Within r2SCAN+D3(BJ)-ATM, the (001) face of Sc3Te4 (C2/m) (12.6 Å film) is found to have a density of states N(E) averaged over approximately EF ± 0.2 eV of 0.521 states/eV per atom. SrPd2Ga (P63/mmc) was studied in r2SCAN+SOC, where its density of states N(E) averaged over approximately EF ± 0.2 eV equals 0.433 states/eV per atom. The (11-20) surface of SrPdGa2 (R-3m) (4.3 Å film) was studied in PBEsol, where its density of states N(E) averaged over approximately EF ± 0.2 eV equals 0.653 states/eV per atom. LaYCu2Si2 (P-3m1) was studied in AM05, where its density of states N(E) averaged over approximately EF ± 0.2 eV equals 0.390 states/eV per atom. Within LDA, the (100) face of SrRu2GeAs (I4mm) (8.5 Å film) is found to have a density of states N(E) averaged over approximately EF ± 0.2 eV of 0.831 states/eV per atom. The (100) face of BaMn2Ge2 (I4/mmm) (8.1 Å film) was studied in r²SCAN, where its density of states N(E) averaged over approximately EF ± 0.2 eV equals 0.411 states/eV per atom, its near-EF spin polarization equals 43.39 % and its maximum spin magnetic moment on a single atom equals 3.281 Bohr magnetons. A (11-20) thin film of La6Co2Pd (about 14 Å thick ({10-10} on the underlying hexagonal axes), with Y for the outermost La) was studied in HSEsol, where its density of states N(E) averaged over approximately EF ± 0.2 eV equals 0.845 states/eV per atom. Within SCAN+rVV10, the (001) face of TiVSn (I4/mmm) (21.4 Å film) is found to have a density of states N(E) averaged over approximately EF ± 0.2 eV of 0.629 states/eV per atom. Within HSE03, the (110) face of In3Se4 (C2/m) (7.6 Å film) is found to have a density of states N(E) averaged over approximately EF ± 0.2 eV of 0.282 states/eV per atom. The (10-11) surface of Ba2N (R-3m) (10.1 Å film) was studied in HSE06, where its density of states N(E) averaged over approximately EF ± 0.2 eV equals 0.331 states/eV per atom. The (110) face of CrIr5 (P4/mmm) (7.6 Å film) was studied in r2SCAN+rVV10, where its density of states N(E) averaged over approximately EF ± 0.2 eV equals 1.213 states/eV per atom, its near-EF spin polarization equals 10.19 % and its maximum spin magnetic moment on a single atom equals 3.258 Bohr magnetons. The (110) face of Ba4GaO (Pmn21) (12.4 Å film) was studied in vdW-DF3-opt2, where its density of states N(E) averaged over approximately EF ± 0.2 eV equals 0.967 states/eV per atom. Within HISS, the (100) surface of LaCu2GaSn (P4/nmm) (8.7 Å film) is found to have a density of states N(E) averaged over approximately EF ± 0.2 eV of 0.507 states/eV per atom. The (110) face of BaYIn2 (P4/mmm) (8.3 Å film) was studied in HSE06, where its density of states N(E) averaged over approximately EF ± 0.2 eV equals 0.486 states/eV per atom. Within r2SCAN+rVV10+SOC, the (10-11) surface of RhPt4 (R-3m) (7.1 Å film) is found to have a density of states N(E) averaged over approximately EF ± 0.2 eV of 1.444 states/eV per atom. Within r²SCAN, the (10-10) face of Fr2BiF6 (P-3m1) (11.4 Å film) (remark: doubtful: the average over energy may be far from the value at the Fermi level itself, and can even change the other way) is found to have a density of states N(E) averaged over approximately EF ± 0.2 eV of 0.575 states/eV per atom. The (010) surface of Ag2Cu7Al3 (Imm2) (11.1 Å film) was studied in HISS (remark: doubtful), where its density of states N(E) averaged over approximately EF ± 0.2 eV equals 0.219 states/eV per atom. Within HSE06, MgYPdAg (F-43m) is found to have a density of states N(E) averaged over approximately EF ± 0.2 eV of 0.571 states/eV per atom and an average band velocity magnitude at EF of 6.846 10⁵ m/s. Within vdW-DF3-opt2, a 2D sheet of TiMoSe4 (Cm) (3 layers) is found to have a density of states N(E) averaged over approximately EF ± 0.2 eV of 0.602 states/eV per atom. Within r²SCAN, BaPdZnSb2 (P4/nmm) is found to have a density of states N(E) averaged over approximately EF ± 0.2 eV of 0.299 states/eV per atom. The (010) face of InBi (Pmmn) (16.9 Å film) was studied in vdW-DF-cx, where its density of states N(E) averaged over approximately EF ± 0.2 eV equals 0.473 states/eV per atom. Within r²SCAN, Sc5MnCu4 (P4/mmm) is found to have a density of states N(E) averaged over approximately EF ± 0.2 eV of 0.813 states/eV per atom, a near-EF spin polarization of -17.49 % and a maximum spin magnetic moment on a single atom of 3.755 Bohr magnetons. Within HSE06, ScVFe2 (P4/mmm) is found to have a density of states N(E) averaged over approximately EF ± 0.2 eV of 0.149 states/eV per atom. The (100) face of Ag3Al (C2/m) (10.0 Å film) was studied in LDA, where its density of states N(E) averaged over approximately EF ± 0.2 eV equals 0.293 states/eV per atom.